Simulation summary

r2SCAN meta-GGA gives the asymmetric 35.4° grain boundary (1 -4 1)/(-11 -4 5) (Σ27) in L12 Al3Li (remark: not checked against measurements) a γGB of 0.65 J/m^2.
r2SCAN meta-GGA gives the Σ33 (118)[1-10] symmetric tilt grain boundary in fcc Al (remark: this method missed its lab check) a γGB of 0.616 J/m^2 and an area-normalised excess volume of 0.36 angstrom.